Simulation summary

r²SCAN predicts that Mg2Cu6B [Fm-3m] has a formation energy of 0.03 eV/atom.